Simulation summary

At the HSE06+SOC level, ordered Ba0.5Sr1.5Ge [Pmc2_1] shows an intrinsic Seebeck coefficient along the a axis at room temperature of -62 μV/K, an intrinsic Seebeck coefficient along the a axis at 600 K of -134 μV/K, an intrinsic Seebeck coefficient along the a axis at 900 K of -179 μV/K, an undoped thermopower at room temperature with ∇T along b of -611 μV/K, an undoped thermopower at 600 K with ∇T along b of -397 μV/K and an undoped thermopower at 900 K with ∇T along b of -304 μV/K. At the HSE06+SOC level, electrons as charge carriers in Ag3(PF6)F2 [C222] shows a highest power factor normalised by the relaxation time at room temperature of 3.7 ×10¹⁰ W/(m K² s), a highest power factor normalised by the relaxation time at 600 K of 10 ×10¹⁰ W/(m K² s) and a highest power factor normalised by the relaxation time at 900 K of 17 ×10¹⁰ W/(m K² s). At the HSE06 level, SiBPN4 [R3] shows an electronic part of the relative permittivity (ε_el) of 3.46, a refractive index of 1.86, a n_max − n_min of 0.021, a below-bandgap Fresnel reflectance of 0.091 and an electronic contribution to the polarizability of 8.83 Å³ per formula unit. According to r²SCAN, SrAs [P-62m] has a NLO coefficient d_powder of 2.75 pm/V, a largest nonlinear optical coefficient d with fundamental and second harmonic polarised in the same direction of 3.98 pm/V and a Miller's delta of 0.011 pm/V. According to r²SCAN, germanium(II) oxide [P2_12_12_1] has a single-crystal elastic constant C11 of 55.4 GPa, a single-crystal elastic constant C12 of 7.7 GPa, a single-crystal elastic constant C13 of 13.0 GPa, a single-crystal elastic constant C22 of 42.4 GPa, a single-crystal elastic constant C23 of 31.9 GPa and a single-crystal elastic constant C33 of 88.9 GPa. At the r2SCAN+U and HSE06 level, Co3V2O8 [Cmc21] shows a static k value of 10.3. At the r2SCAN+U+rVV10 level, Sr4Mn3O8Cl2 [I4/mmm] shows a r.m.s. amplitude of thermal vibration of Sr along the c-axis at T = 298 K of 0.084 Å, a √⟨u_⊥c²⟩ of Sr at 298 K of 0.073 Å, a r.m.s. amplitude of thermal vibration of Mn along the c-axis at T = 298 K of 0.060 Å, a √⟨u_⊥c²⟩ of Mn at 298 K of 0.054 Å, a r.m.s. amplitude of thermal vibration of O along the c-axis at T = 298 K of 0.095 Å and a √⟨u_⊥c²⟩ of O at 298 K of 0.081 Å. According to r²SCAN, Mn5Fe [Cmmm] has a mean vibrational wavenumber of the Mn sublattice of 185 cm^-1 and a mean vibrational wavenumber of the Fe sublattice of 200 cm^-1.